ωB97M-V//ωB97X-D3(BJ) predicts that the gas-phase ion-pair formation e⁻ + SiMe2(OEt) → SiMe(OEt)⁺ + CH3⁻ + e⁻ (remark: not checked against measurements) has a thermochemical onset at 0 K of 9.85 eV.
B2GP-PLYP-D3(BJ)//ωB97X-D3(BJ) gives the GeCl2(NSi2H6) + Cl⁻ channel of DEA to gaseous GeCl3(NSi2H6) (remark: not checked against measurements) a thermochemical onset at 0 K of 0.37 eV.
ωB97M-V//ωB97X-D3(BJ) gives the gas-phase dissociative ionization e⁻ + GeMe2Br2 → GeMeBr2⁺ + CH3 + 2 e⁻ (remark: not checked against measurements) a thermochemical onset at 0 K of 10.77 eV.
B2GP-PLYP-D3(BJ)//ωB97X-D3(BJ) gives the gas-phase dissociative electron attachment e⁻ + Me2CO → CH3C(O)CH2 + H⁻ (parent molecule: acetone) (remark: not checked against measurements) a thermochemical onset at 0 K of 3.53 eV.
PBE0-D3(BJ)//ωB97X-D3(BJ) predicts that the gas-phase ion-pair formation e⁻ + AlMe2(OCH2CF3) → AlMe(OCH2CF3)⁺ (rearranged) + CH3⁻ + e⁻ (remark: not checked against measurements) has a thermochemical onset at 0 K of 9.65 eV.
ωB97M-V//ωB97X-D3(BJ) predicts that the gas-phase dissociative ionization e⁻ + AlCl2(OMe) → AlCl2 + OCH3⁺ (rearranged) + 2 e⁻ (remark: not checked against measurements) has a thermochemical onset at 0 K of 12.02 eV.
ωB97M-V//ωB97X-D3(BJ) predicts that the gas-phase dissociative electron attachment e⁻ + Ge(OH)(dmap) → Ge(OH) + dmap⁻ (dmap: 1-dimethylamino-2-propoxo) (remark: not checked against measurements) has a thermochemical onset at 0 K of 2.65 eV.
ωB97M-V//ωB97X-D3(BJ) predicts that the gas-phase dissociative ionization e⁻ + IrCp(PF3) → Ir(PF3)⁺ + Cp + 2 e⁻ (remark: not checked against measurements; a ground state's spin is unsure) has a thermochemical onset at 0 K of 11.44 eV.